First-principles data

SiO2 on polar-face Al0.25Ga0.75N, N dangling bond (backed by two Ga and one Al) (charge -1; 1.0 Å into the Al0.25Ga0.75N from the interface at the N face (000-1) of Al0.25Ga0.75N; nearest its centre are N at 0.0 Å, Al at 1.8 Å and Ga at 1.8 Å) in a stack
functional: PBEsol on HSE06 geometries
remark: atoms' shifts narrowly missed their lab check; one small model of the interface
change in N 1s binding energy on introducing the defect (initial-state model, single atom, lower in value of 2 kinds of site 3.1 Å from the defect centre): -0.70 eV
initial-state contribution to the defect-induced N 1s binding-energy shift ΔEB, averaged over 2 atoms 3.1 Å from the defect center (algebraically higher of 2 distinct shifts at that distance): -0.50 eV
defect-induced ΔEB(N 1s) (initial state, averaged over 3 atoms 3.2 Å from the defect center): -0.52 eV
change in initial-state O 1s binding energy caused by the defect at one atom 3.2 Å from its centre: -0.79 eV
change in initial-state N 1s binding energy caused by the defect at one atom 3.3 Å from its centre: -0.52 eV
change in initial-state O 1s binding energy caused by the defect at one atom 3.4 Å from its centre: -0.66 eV

nitrided SiO2 on the polar faces of 4H-SiC, interstitial H (charge +1; 1.4 Å into the amorphous SiO2 from the interface at the Si face (0001) of 4H-SiC; nearest its centre are H at 0.0 Å, N at 1.0 Å and O at 1.9 Å) in a stack
functional: PBEsol on HSE06 geometries
remark: atoms' shifts narrowly missed their lab check; one small model of the interface
change in initial-state N 1s binding energy caused by the defect at one atom 1.0 Å from its centre: 2.38 eV
change in initial-state O 1s binding energy caused by the defect at one atom 1.9 Å from its centre: 0.86 eV
initial-state Si 2p core-level shift (CLS) in binding energy due to the defect for a single atom at 2.4 Å from its centre (3rd highest in value of 3 inequivalent sites there): 0.91 eV
defect-induced chemical shift of the silicon 2p binding energy (initial state, one atom, 2nd highest value among 3 environments at 2.4 Å from the defect centre): 0.98 eV
defect-induced Si 2p XPS binding energy shift in the initial-state approximation for the one atom of the highest-valued of 3 types located 2.4 Å from the center of the defect: 1.05 eV
change in initial-state C 1s binding energy caused by the defect at one atom 2.7 Å from its centre: 0.61 eV